Calculated properties

rutile TiO2 (P42/mnm), Mn replacing Ti (Mn(Ti)), charge +1, spin 2, about C1 symmetry, nucleus: O with 1 Mn at 1.86 Å and 2 Ti at 1.95 to 1.96 Å, 1.86 Å from the atom with the most spin | PBEsol on HSE06 geometries (remark: a lower, rearranged state exists) | ¹⁷O isotropic hyperfine coupling constant 1.73 MHz | electron–nuclear dipolar coupling constant T for ¹⁷O (A∥ = A_iso + 2T) 1.45 MHz | oxygen-17 quadrupole coupling constant (QCC) -3.22 MHz | local spin population from Voronoi analysis 0.039 electrons
rutile SnO2 (P42/mnm), Mo on Sn's site, charge +1, spin 1/2, about D2h symmetry, nucleus: O with 1 Mo at 1.99 Å and 2 Sn at 2.10 to 2.11 Å, 1.99 Å from the atom with the most spin, mean of 4 alike | DD-PBE0 on HSE06 geometries | ¹⁷O isotropic hyperfine coupling constant 3.12 MHz | electron–nuclear dipolar coupling constant T for ¹⁷O (A∥ = A_iso + 2T) -3.48 MHz | oxygen-17 quadrupole coupling constant (QCC) 3.75 MHz | local spin population from Voronoi analysis 0.024 electrons
quartz (SiO2) (P3221), Te replacing O (Te(O)), charge +1, spin 1/2, about C1 symmetry, nucleus: O with 2 Si at 1.60 to 1.62 Å, 3.07 Å from the atom with the most spin | r2SCAN on HSE06 geometries (remark: in a test radical the isotropic part was over 25% off the all-electron value) | ¹⁷O isotropic hyperfine coupling constant -7.11 MHz | electron–nuclear dipolar coupling constant T for ¹⁷O (A∥ = A_iso + 2T) -4.07 MHz
alpha-Al2O3 (R-3c), Ca on Al's site next to interstitial H, charge +1, spin 1/2, about C1 symmetry, nucleus: O with 3 Al at 1.85 to 1.94 Å, 1 Ca at 2.08 Å and 1 O at 2.10 Å, 2.1 Å from the atom with the most spin | PBEsol on HSE06 geometries | ¹⁷O isotropic hyperfine coupling constant -58.7 MHz | electron–nuclear dipolar coupling constant T for ¹⁷O (A∥ = A_iso + 2T) -55.5 MHz | oxygen-17 quadrupole coupling constant (QCC) -4.43 MHz | local spin population from Voronoi analysis 0.341 electrons
ferroelectric orthorhombic HfO2, Sr–Ta complex (Sr(Hf)–Ta(Hf)), charge 0, spin 1/2, about C1 symmetry, nucleus: O with 1 O at 2.08 Å, 2 Hf at 2.08 Å and 1 Sr at 2.32 Å, with the most spin | r2SCAN on HSE06 geometries (remark: this charge is never the stable one; the electron may be partly the host's own; in a test radical the isotropic part was over 25% off the all-electron value) | ¹⁷O isotropic hyperfine coupling constant -84.7 MHz | electron–nuclear dipolar coupling constant T for ¹⁷O (A∥ = A_iso + 2T) -91.4 MHz
monoclinic Ga2O3, C–C complex (C(O)–C(O)), charge +1, spin 1/2, on the O site with 3 Ga at a mean 1.91 Å and the O site with 3 Ga at a mean 1.91 Å, about Ci symmetry, nucleus: O with 3 Ga at 1.83 to 1.95 Å, 2.72 Å from the atom with the most spin, mean of 2 alike | DD-PBE0 on HSE06 geometries | ¹⁷O isotropic hyperfine coupling constant -6.93 MHz | electron–nuclear dipolar coupling constant T for ¹⁷O (A∥ = A_iso + 2T) -3.13 MHz | oxygen-17 quadrupole coupling constant (QCC) 5.14 MHz | local spin population from Voronoi analysis 0.018 electrons
Hf1 O4 Zr1 (Pc), W–vacancy complex (W(Hf)–Va(Hf)), polar orthorhombic phase, Hf and Zr in alternate (001) planes, charge -3, spin 1/2, about C1 symmetry, nucleus: O with 1 W at 1.82 Å and 1 Zr at 2.13 Å, 1.82 Å from the atom with the most spin | DD-PBE0 on HSE06 geometries | ¹⁷O isotropic hyperfine coupling constant -0.52 MHz | electron–nuclear dipolar coupling constant T for ¹⁷O (A∥ = A_iso + 2T) -12.8 MHz | oxygen-17 quadrupole coupling constant (QCC) 3.14 MHz | local spin population from Voronoi analysis 0.067 electrons
baddeleyite (ZrO2), Mo replacing Zr (Mo(Zr)), charge 0, spin 1, about C1 symmetry, nucleus: O with 1 Mo at 2.12 Å and 3 Zr at 2.16 to 2.26 Å, 2.12 Å from the atom with the most spin | r2SCAN on HSE06 geometries (remark: in a test radical the isotropic part was over 25% off the all-electron value) | ¹⁷O isotropic hyperfine coupling constant -2.78 MHz | electron–nuclear dipolar coupling constant T for ¹⁷O (A∥ = A_iso + 2T) -2.52 MHz
zircon-type HfSiO4, B–Si complex (B(Si)–Si(Hf)), charge 0, spin 1/2, about C1 symmetry, nucleus: O with 1 Si at 1.68 Å and 1 Hf at 2.49 Å, with the most spin | HSE06 (remark: a lower, rearranged state exists) | ¹⁷O isotropic hyperfine coupling constant -59.4 MHz | electron–nuclear dipolar coupling constant T for ¹⁷O (A∥ = A_iso + 2T) -115 MHz | local spin population from Voronoi analysis 0.720 electrons | s contribution to the site's PAW-sphere spin magnetisation 0.012 electrons | p-projected spin magnetization within the atom's PAW sphere 0.605 electrons
wurtzite AlN (P63mc), O on N's site next to O on N's site, charge +1, spin 1/2, about Cs symmetry, nucleus: O with 4 Al at 1.87 to 2.00 Å, part of the defect, 2.0 Å from the atom with the most spin, mean of 2 alike | DD-PBE0 on HSE06 geometries (remark: this charge is never the stable one) | ¹⁷O isotropic hyperfine coupling constant -180 MHz | electron–nuclear dipolar coupling constant T for ¹⁷O (A∥ = A_iso + 2T) -9.45 MHz | oxygen-17 quadrupole coupling constant (QCC) -0.64 MHz | local spin population from Voronoi analysis 0.095 electrons
MgO (Fm-3m), Ga on Mg's site next to Na on Mg's site, charge -1, spin 1/2, about C2v symmetry, nucleus: O with 5 Mg at 2.05 to 2.12 Å and 1 Ga at 2.19 Å, 2.19 Å from the atom with the most spin, mean of 2 alike | DD-PBE0 on HSE06 geometries (remark: this charge is never the stable one) | ¹⁷O isotropic hyperfine coupling constant -125 MHz | electron–nuclear dipolar coupling constant T for ¹⁷O (A∥ = A_iso + 2T) -11.1 MHz | oxygen-17 quadrupole coupling constant (QCC) -0.98 MHz | local spin population from Voronoi analysis 0.076 electrons
cubic Y2O3 (Ia-3), Co on Y's site, charge -2, spin 1, on the Y site with 6 O at a mean 2.28 Å, about C1 symmetry, nucleus: O with 1 Co at 2.09 Å and 3 Y at 2.22 to 2.29 Å, 2.09 Å from the atom with the most spin | r2SCAN on HSE06 geometries (remark: in a test radical the isotropic part was over 25% off the all-electron value) | ¹⁷O isotropic hyperfine coupling constant -9.86 MHz | electron–nuclear dipolar coupling constant T for ¹⁷O (A∥ = A_iso + 2T) -2.04 MHz
hexagonal BN, Mg–O complex (Mg(B)–O(N)), at the measured lattice, charge -1, spin 1/2, about Cs symmetry, nucleus: O with 2 B at 1.40 to 1.41 Å and 1 Mg at 2.01 Å, part of the defect, 3.48 Å from the atom with the most spin | DD-PBE0 on HSE06 geometries | ¹⁷O isotropic hyperfine coupling constant -29.0 MHz | electron–nuclear dipolar coupling constant T for ¹⁷O (A∥ = A_iso + 2T) -4.39 MHz | oxygen-17 quadrupole coupling constant (QCC) -5.95 MHz | local spin population from Voronoi analysis 0.036 electrons